compound, space group, case, functional, remark, result
bixbyite In2O3, Ia-3, "K on In's site, S6-symmetric In site, charge -2", PBEsol, "rough, as an atom is too loosely held to be harmonic", on-site IFC of K (softest axis) 3.2 eV/Å²; middle eigenvalue of the on-site force-constant matrix of K 8.7 eV/Å²; largest eigenvalue of the on-site force-constant matrix of K 8.7 eV/Å²
cubic diamond (C), -, "substitutional K (K_C), charge +1, 2 unpaired electrons", HSE06, "from a small supercell, whose images affect the defect strongly; rough, as it relaxed to another structure than r2SCAN's; that move may be an artifact of one k-point; one k-point may split these falsely by several percent", on-site IFC of K (softest axis) 22.8 eV/Å²; middle eigenvalue of the on-site force-constant matrix of K 22.9 eV/Å²; largest eigenvalue of the on-site force-constant matrix of K 24.4 eV/Å²
AlN (aluminum nitride), -, "K substitutional on Al (K_Al), charge -2", HSE06, -, on-site IFC of K (softest axis) 11.4 eV/Å²; middle eigenvalue of the on-site force-constant matrix of K 11.4 eV/Å²; largest eigenvalue of the on-site force-constant matrix of K 11.7 eV/Å²
alpha-Al₂O₃, -, "K substitutional on Al (K_Al), charge -2, K relaxed off the site", HSE06, -, on-site IFC of K (softest axis) 7.4 eV/Å²; middle eigenvalue of the on-site force-constant matrix of K 22.9 eV/Å²; largest eigenvalue of the on-site force-constant matrix of K 22.9 eV/Å²
Si, -, "K interstitial (Kᵢ), charge +1", PBEsol, -, K self-force constant (same in all directions) 12.7 eV/Å²